Crystal	System	Method	Remark	Result
the reaction Ti(N(CH3)2)(NH3)* → Ti(N(CH3)2)(NH2)* + H* on N/Ti-terminated TiN(100)	-	rev-vdW-DF2	this method puts whole depositions too far uphill	reaction energy with each species adsorbed separately -0.77 eV
surface step Ir(CH₂CHCH₂)₃* + H* → Ir(CH₂CHCH₂)₂* + CH₃CHCH₂* on the (211) face of iridium	-	rev-vdW-DF2	this method puts whole depositions too far uphill	reaction energy with each species adsorbed separately -0.63 eV
Si(111):H with one H per top Si	etch step F2(g) → F (on a further H) + F (on a further Si), with the surface's Si-H parted, which frees HF (the first reaction of F2 near the Si-Si back bond of (*Si)SiF3), 1.15 nm² cell	r2SCAN+rVV10	not checked against measurements	reaction energy from the separated reactants to the product -6.93 eV
amorphous SiO₂ with 4.1 OH/nm²	reaction O-SiH2(NEt2)* → O-SiH3* + EtN=CHMe (β-hydride elimination; following O-H* + SiH2(NEt2)2 → O-SiH2(NEt2)* + HNEt2; the grafted Si is bonded to one O of the surface), 1.45 nm² cell	RPBE//r2SCAN+rVV10	not checked against measurements; one patch of a glass that a learned potential made	reaction energy to the separated products 1.04 eV; energy of reaction to the adsorbed products (desorption not included) 0.88 eV; energy needed to release the adsorbed product into the gas phase 0.16 eV
the reaction ring-C6* → chain-C6* on Mo(321)	chain-C6: a chain of bare carbon atoms, ring-C6: a ring of bare carbon atoms	optB88-vdW//rev-vdW-DF2	not checked against measurements	reaction energy with each species adsorbed separately -1.59 eV
surface reaction NH₃(ads) + O(ads) → NH₂(ads) + OH(ads) on Si-terminated hexagonal MoSi₂(101̄1)	-	rev-vdW-DF2	not checked against measurements	reaction energy with each species adsorbed separately -0.43 eV
the reaction Co(CH2CCH2)(CO)* → Co(CH2CCH2)* + CO* on Co(0001)	-	optB88-vdW//rev-vdW-DF2	this method puts whole depositions too far uphill	reaction energy with each species adsorbed separately 0.33 eV
amorphous Al₂O₃ with 7.2 OH/nm²	reaction O-H* + SiMe2(nBu)(NMe2) → O-SiMe2(nBu)* + HNMe2 (SiMe2(nBu)(NMe2) = butyl(dimethylamino)dimethylsilane), 2.22 nm² cell	rev-vdW-DF2//r2SCAN+rVV10	not checked against measurements; one patch of a glass that a learned potential made; the slab has a lower form	ΔE_rxn (separated reactants → adsorbed products) -1.44 eV; reaction energy from the separated reactants to the separated products -1.07 eV; energy cost of desorbing the volatile by-product 0.37 eV
AlN(0001), with NH2 on three in four of the top Al atoms and NH3 on the rest, carrying the product of N-H* + Ru(EtCp)2 → N-Ru(EtCp)* + EtCpH	reaction Ru(EtCp)* + H2 → RuH* + EtCpH, 1.00 nm² cell	HSE06-D3(BJ)//r2SCAN+rVV10	not checked against measurements; a structure isn't fully relaxed; the polar slab has an unscreened field; the precursor's own reaction is doubtful; the reference surface relaxed to a lower form	reaction energy from the separated reactants to the separated products 3.14 eV; energy cost of desorbing the volatile by-product 2.16 eV
amorphous HfO₂ with 6.7 OH/nm²	reaction O-H* + HfCp2Cl2 → O-Hf(C5H5)2Cl* + HCl (HfCp2Cl2 = dichlorobis(cyclopentadienyl)hafnium) at a full inhibitor layer of bis(dimethylamino)dimethylsilane (bound by SiMe2(NMe2)2 + H* → SiC4H12N* + C2H7N; 1.7 per nm²), less one molecule per cell,, 1.19 nm² cell	ωB97M-V//r2SCAN+rVV10	not checked against measurements; one patch of a glass that a learned potential made	reaction energy from the separated reactants to the separated products -0.14 eV
the reaction HN(CH3)2* → N(CH3)2* + H* on Ni/Si-terminated NiSi(111)	-	r2SCAN+rVV10//rev-vdW-DF2	not checked against measurements	reaction energy with each species adsorbed separately -0.33 eV
Al(N(CH₃)₂)2* + NiCl₂* → Al(N(CH₃)₂)2Cl* + NiCl* on the Al/Ni-terminated NiAl(110) surface	-	optB88-vdW//rev-vdW-DF2	this method puts whole depositions too far uphill	reaction energy with each species adsorbed separately -0.71 eV
C–O bond scission in CO* to give C* + O* on Ru(0001) at a precoverage of 11.8 O nm⁻²	1.02 nm² cell	r2SCAN+rVV10//rev-vdW-DF2	not checked against measurements	reaction energy with each species adsorbed separately 2.29 eV
reaction Ru(dmbd)(CO)2* → Ru(CO)2* + dmbd* on Al-terminated RuAl(100)	dmbd: 2,3-dimethylbutadiene	rev-vdW-DF2	this method puts whole depositions too far uphill	reaction energy with each species adsorbed separately -0.71 eV
CH₃C(CH₂)CH₂* → CH₃C(CH)CH₂* + H* on Al/Rh-terminated RhAl(110)	-	optB88-vdW//rev-vdW-DF2	not checked against measurements	reaction energy with each species adsorbed separately 0.42 eV
reaction Ni(EtCp)2* → Ni(cyclo[C(CHCH3)CHCHCHCH])(EtCp)* + H* on Ni(111)	-	r2SCAN+rVV10//rev-vdW-DF2	this method puts whole depositions too far uphill; its magnetic state may differ from rev-vdW-DF2's	reaction energy with each species adsorbed separately -1.85 eV
the reaction TaI3* → TaI2* + I* on Si-terminated TaSi2(10-12)	-	r2SCAN+rVV10//rev-vdW-DF2	this method puts whole depositions too far uphill; the surface itself rearranges	reaction energy with each species adsorbed separately -0.10 eV
surface reaction RuF₂* + H* → RuF* + HF* on the Ru/Si-terminated (110) surface of CsCl-type RuSi	-	RPBE//rev-vdW-DF2	this method puts whole depositions too far uphill	reaction energy with each species adsorbed separately -0.37 eV
loss of one I atom from adsorbed SiFI₂ to the surface, forming SiFI* and I*, on Si-terminated WSi₂(112) in the tetragonal phase	-	optB88-vdW//rev-vdW-DF2	not checked against measurements; the surface itself rearranges	reaction energy with each species adsorbed separately -0.41 eV
reaction Hf(N(CH3)2)2(NH)* → Hf(N(CH3)2)2* + NH* on Hf/N-terminated HfN(100)	-	RPBE//rev-vdW-DF2	this method puts whole depositions too far uphill; the program warned about an electronic state	reaction energy with each species adsorbed separately 1.26 eV
bare (110) face of tungsten	reaction MoOF4 → MoF4* + O* at a full inhibitor layer of bis(dimethylamino)dimethylsilane (bound by SiMe2(NMe2)2 → SiC4H12N* + C2H6N*; 1.3 per nm²), 1.48 nm² cell	rev-vdW-DF2//r2SCAN+rVV10	not checked against measurements	ΔE_rxn (separated reactants → adsorbed products) -2.49 eV
reaction cyclo[CCHCHCHCH]* → CHCHCHCHC* on Si-terminated C54-TiSi2(111)	-	RPBE//rev-vdW-DF2	not checked against measurements; the surface itself rearranges	reaction energy with each species adsorbed separately -0.33 eV
clean GaN(0001̄)-(2×2) with Ga adatoms	reaction HCl(g) → Cl* + H* (dissociative adsorption; Cl goes to the Ga adatom and H to the N rest atom) at an adatom and the nearest rest atom (bare Ga and bare N), 1.05 nm² cell	r2SCAN+rVV10	not checked against measurements	reaction energy relative to the separated reactants -3.92 eV
decomposition of adsorbed Rh(hfac)(CO)₂ to adsorbed Rh(CO)₂ and adsorbed hexafluoroacetylacetonate on Rh(111)	hfac: hexafluoroacetylacetonate	rev-vdW-DF2	this method puts whole depositions too far uphill	reaction energy with each species adsorbed separately 0.13 eV
(CH₃)₃CN ligand loss from Ta((CH₃)₃CN)(NH₂)* to give Ta(NH₂)* and (CH₃)₃CN* on the N-terminated ε-TaN(101̄1) surface	-	rev-vdW-DF2	this method puts whole depositions too far uphill	reaction energy with each species adsorbed separately 0.22 eV
decomposition of surface-bound BH₂ to surface-bound BH and hydrogen adatom on Cu(111)	-	rev-vdW-DF2	not checked against measurements	reaction energy with each species adsorbed separately 0.27 eV
amorphous Si3N4 with 4.3 NH2 and 4.3 NH per nm²	reaction [C2H3O2]* + Hf(OiPr)4 → OiPr* + [C2H3O2]Hf(OiPr)3 (Hf(OiPr)4 = tetraisopropoxohafnium) at a full inhibitor layer of acetic acid (bound by AcOH + NH2* → C2H3O2* + NH3; 4.3 per nm²), less one molecule per cell,, 1.16 nm² cell	HSE06-D3(BJ)//r2SCAN+rVV10	not checked against measurements; its edge-sharing tetrahedra may be unusually reactive; one patch of a glass that a learned potential made; the slab has a lower form	ΔE_rxn (separated reactants → adsorbed products) -1.15 eV; reaction energy from the separated reactants to the separated products -0.40 eV
organosilicate glass (SiCOH) with one methyl group to three Si (modelled as Si30C10O55H30)	reaction Si-O + H2O → Si-OH + H-O of one molecule with one Si-O bond, at one 1.6 Å bond picked as typical, with the attacked Si bonded to 4 O, and the leaving O to 2 Si at an angle of 164° to the bond	r2SCAN on r2SCAN+rVV10 geometries	the same calculation in r2SCAN+rVV10 missed its lab check on reaction energies; the glass is a bond-switching model	ΔEr with respect to the isolated gas molecule and the empty glass host (exothermic if < 0) 0.54 eV
amorphous Si₄₀C₄₄H₆₀ (SiC:H, [H] = 42 at.%)	reaction Si-C + H2O → Si-OH + H-C of one molecule with one Si-C bond, mean over 3 typical bonds	rev-vdW-DF2 on r2SCAN+rVV10 geometries	the same calculation in r2SCAN+rVV10 missed its lab check on reaction energies; the glass is a bond-switching model	ΔEr with respect to the isolated gas molecule and the empty glass host (exothermic if < 0) 0.72 eV
elementary step HCHO* + * → CH₂* + O* on CoSi₂(111) with Si termination	-	optB88-vdW//rev-vdW-DF2	not checked against measurements	reaction energy with each species adsorbed separately -0.46 eV
CH₃N(CH₃)CHC(CH₃)O* → CH₃N(CH)CH₃* + CH₃CO* reaction on nickel-terminated δ-Ni₂Si(100) (axes b < a < c)	-	RPBE//rev-vdW-DF2	not checked against measurements	reaction energy with each species adsorbed separately 0.00 eV
amorphous TiO₂ with 4.1 OH/nm²	reaction O-H* + Hf(NMe2)4 → O-Hf(NMe2)3* + HNMe2 (Hf(NMe2)4 = tetrakis(dimethylamido)hafnium) at a full inhibitor layer of trimethoxy(propyl)silane (bound by Si(nPr)(OMe)3 + H* → SiC5H13O2* + CH4O; 2.0 per nm²), less one molecule per cell,, 1.46 nm² cell	r2SCAN+rVV10	not checked against measurements; one patch of a glass that a learned potential made	ΔE_rxn (separated reactants → adsorbed products) -2.16 eV; reaction energy from the separated reactants to the separated products -1.72 eV